compound  case  functional  remark  result
amorphous ternary oxide containing gallium and zinc in a mole ratio of 1 to 1  O atom (bonded to 1 Ga and 2 Zn; 3.81 Å from the defect) at an O vacancy with one H 3.9 Å away (charge -1; as H on metal; the missing O was bonded to 3 Ga; the metals nearest to the vacant site are Ga at 1.3 Å, Ga at 1.5 Å, Zn at 1.8 Å, Zn at 3.2 Å and Zn at 3.3 Å)  LAK on r2SCAN geometries  such values missed their lab check; a learned potential made the glass; metals trap two of the electrons  ¹⁷O QCC (C_Q) 4.07 MHz
amorphous ternary oxide containing indium and gallium in a mole ratio of 1 to 5  O atom (bonded to 2 In and 2 Ga; 3.39 Å from the defect) at an O vacancy holding one H (charge -1; as H on metal; the missing O was bonded to 1 In and 2 Ga; nearest metals Ga at 1.7 Å, In at 1.8 Å, Ga at 2.2 Å, Ga at 3.2 Å and Ga at 3.3 Å)  LAK on r2SCAN geometries  such values missed their lab check; a learned potential made the glass; metals trap two of the electrons, and in HSE06 such forms are almost never as stable as charge +1  ¹⁷O QCC (C_Q) 2.06 MHz
a-In–Ga–Zn–O with cation ratio In:Ga:Zn = 2:3:1  O atom (bonded to 1 In and 2 Ga; 3.02 Å from the defect) at interstitial H (charge +1; as a hydroxyl; nearest metals Zn at 2.5 Å, Ga at 2.6 Å, In at 2.6 Å, In at 2.7 Å and In at 2.7 Å)  r2SCAN  such values missed their lab check; a learned potential made the glass  ¹⁷O QCC (C_Q) 5.99 MHz; EFG asymmetry parameter η 0.11
am-Ga2O3  O atom (bonded to 3 Ga; 2.70 Å from the defect) at an O vacancy (charge 0; the missing O was bonded to 3 Ga; nearest metals Ga at 1.6 Å, Ga at 1.8 Å, Ga at 2.1 Å, Ga at 3.1 Å and Ga at 3.3 Å)  r2SCAN  such values missed their lab check; a learned potential made the glass  ¹⁷O QCC (C_Q) 6.01 MHz; EFG asymmetry parameter η 0.47
amorphous ternary oxide containing gallium and zinc in a mole ratio of 1 to 5  O atom (bonded to 1 Ga and 3 Zn; 2.99 Å from the defect) at interstitial H (charge -1; as a hydroxyl; nearest metals Zn at 2.4 Å, Zn at 2.6 Å, Zn at 2.7 Å, Zn at 2.7 Å and Zn at 2.7 Å)  r2SCAN  such values missed their lab check; a learned potential made the glass; metals trap two of the electrons, and in HSE06 such forms are almost never as stable as charge +1; includes a lasting rearrangement of the glass  ¹⁷O QCC (C_Q) -3.49 MHz; EFG asymmetry parameter η 0.49
amorphous In-Ga oxide (In:Ga = 2:1)  O atom (neighbours In at 2.08 Å (which has 6 O), In at 2.11 Å (6 O), In at 2.13 Å (5 O); 2.84 Å from the defect) at an O vacancy holding one H (charge -1; as H on metal; the missing O was bonded to 2 In and 1 Ga; nearest metals In at 1.9 Å, In at 2.0 Å, Ga at 2.8 Å, In at 3.4 Å and In at 3.4 Å)  HSE06 on r2SCAN geometries  such values missed their lab check; a learned potential made the glass; it may ionize in a larger cell; metals trap two of the electrons, and in HSE06 such forms are almost never as stable as charge +1; includes a lasting rearrangement of the glass  ¹⁷O QCC (C_Q) 5.31 MHz; EFG asymmetry parameter η 0.36
amorphous ternary oxide containing indium and gallium in a mole ratio of 3 to 1  O atom (bonded to 3 In at 2.01 to 2.14 Å) (the higher in coupling of 2 such), quenched structure 7, no defects  r2SCAN  such values missed their lab check; a learned potential made the glass  ¹⁷O QCC (C_Q) 5.19 MHz; EFG asymmetry parameter η 0.15
amorphous ternary oxide containing indium and gallium in a mole ratio of 1 to 2  O atom (bonded to 1 In and 2 Ga; 2.98 Å from the defect) at interstitial H (charge -1; as H on metal; nearest metals Ga at 1.7 Å, Ga at 1.9 Å, In at 3.3 Å, Ga at 3.4 Å and Ga at 3.4 Å)  LAK on r2SCAN geometries  such values missed their lab check; a learned potential made the glass; usually not the lowest form at this charge  ¹⁷O QCC (C_Q) -3.65 MHz
amorphous ternary oxide containing indium and zinc in a mole ratio of 2 to 1  O atom (bonded to 2 In and 2 Zn at 1.96 to 2.27 Å), quenched structure 5, no defects  r2SCAN  such values missed their lab check; a learned potential made the glass  ¹⁷O QCC (C_Q) -1.90 MHz; EFG asymmetry parameter η 0.53
amorphous ternary oxide containing indium and zinc in a mole ratio of 1 to 5  O atom (bonded to 2 In and 2 Zn; 2.94 Å from the defect) at an O vacancy (charge 0; the missing O was bonded to 2 In and 2 Zn; nearest metals In at 1.5 Å, Zn at 2.0 Å, In at 2.5 Å, Zn at 2.5 Å and Zn at 3.3 Å)  HSE06 on r2SCAN geometries  such values missed their lab check; a learned potential made the glass; includes a lasting rearrangement of the glass; the sign means little, as η is near 1  ¹⁷O QCC (C_Q) -1.90 MHz
a-In–Ga–Zn–O with cation ratio In:Ga:Zn = 5:1:6  O atom (bonded to 2 In and 1 Zn; to 3 In and 1 Zn without the defect; 2.76 Å from the defect) at an O vacancy with one H 3.2 Å away (charge -1; as H on metal; the missing O was bonded to 1 In, 1 Ga and 1 Zn; the metals nearest to the vacant site are In at 1.7 Å, In at 2.0 Å, In at 2.3 Å, Zn at 2.3 Å and Zn at 3.7 Å)  LAK on r2SCAN geometries  such values missed their lab check; a learned potential made the glass; the structure isn't a minimum in HSE06; metals trap two of the electrons, and in HSE06 such forms are almost never as stable as charge +1  ¹⁷O QCC (C_Q) 4.16 MHz
amorphous In-Zn oxide (In:Zn = 5:1)  O atom (bonded to 4 In; 3.00 Å from the defect) at an O vacancy (charge 0; the missing O was bonded to 2 In and 1 Zn; nearest metals In at 1.2 Å, In at 2.1 Å, Zn at 2.2 Å, Zn at 3.1 Å and In at 3.4 Å)  LAK on r2SCAN geometries  such values missed their lab check; a learned potential made the glass  ¹⁷O QCC (C_Q) 1.88 MHz
am-InGaZnO4  O atom (bonded to 2 In, 1 Ga and 1 Zn; 3.65 Å from the defect) at an O vacancy with one H 2.3 Å away (charge -1; as H on metal; the missing O was bonded to 1 In and 2 Ga; the metals nearest to the vacant site are Ga at 1.5 Å, Zn at 1.6 Å, Zn at 2.3 Å, Ga at 2.5 Å and Ga at 3.0 Å)  r2SCAN  such values missed their lab check; a learned potential made the glass; metals trap two of the electrons, and in HSE06 such forms are almost never as stable as charge +1  ¹⁷O QCC (C_Q) -1.19 MHz; EFG asymmetry parameter η 0.51
a-In–Ga–Zn–O with cation ratio In:Ga:Zn = 1:4:1  O atom (bonded to 1 In and 2 Ga; 3.27 Å from the defect) at an O vacancy (charge 0; the missing O was bonded to 1 In, 1 Ga and 2 Zn; nearest metals Zn at 1.7 Å, In at 1.7 Å, Zn at 1.8 Å, Ga at 2.4 Å and Ga at 3.6 Å)  LAK on r2SCAN geometries  such values missed their lab check; a learned potential made the glass  ¹⁷O QCC (C_Q) 4.73 MHz